Calculated properties

At the OFR2 level, SnSTe [Aem2, no. 39] (remark: doubtful: a label or description may not fit the structure that was computed) shows a density of states within about 0.4 eV of the Fermi level of 0.299 states/eV per atom.
According to BEEF-vdW, BaLuP₂O₈ [P3̄m1, no. 164] ((0001)-plane biaxial strain: -2%) has a density of states within about 0.4 eV of the Fermi level of 0.784 states/eV per atom, an energy relative to the unstrained cell of 6.162 meV/atom and a mean in-plane stress, positive in tension of -2.877 GPa.
According to LDA, BaFePtO₆ [P3̄1c, no. 163] (ISPIN = 1) has a density of states within about 0.4 eV of the Fermi level of 0.799 states/eV per atom.
At the AM05 level, NbRu₃O₈ [C2/m, no. 12] (pressurized to 10 GPa) shows a density of states within about 0.4 eV of the Fermi level of 0.682 states/eV per atom.
According to PBEsol, W₄VB₆ [Cmmm, no. 65] has a density of states within about 0.4 eV of the Fermi level of 0.384 states/eV per atom.
At the AM05 level, Mo₁₀Si₆C [P3̄1m, no. 162] shows a density of states within about 0.4 eV of the Fermi level of 0.793 states/eV per atom.
According to r2SCAN, YLuCu2Si2 [P-6m2] has a density of states within about 0.4 eV of the Fermi level of 0.339 states/eV per atom.
According to optB88-vdW, Sc6CuAuAl4 [I4/mmm] has a density of states within about 0.4 eV of the Fermi level of 0.735 states/eV per atom.
According to r2SCAN, Co₂PtSiGe [Amm2, no. 38] has a density of states within about 0.4 eV of the Fermi level of 0.460 states/eV per atom and a largest spin moment on one atom of 1.444 μB.
At the r2SCAN level, SrCuZnAs2 [F222] (F222 order) shows a density of states within about 0.4 eV of the Fermi level of 0.357 states/eV per atom and an energy relative to the I-4m2 order of 0.496 meV/atom.
At the LDA level, MgCu₃S₃Te [P3m1, no. 156] shows a density of states within about 0.4 eV of the Fermi level of 0.647 states/eV per atom.
At the rMS-RPBEl level, FePt₂ [I4₁/amd, no. 141] (ISPIN = 1) shows a density of states within about 0.4 eV of the Fermi level of 1.663 states/eV per atom.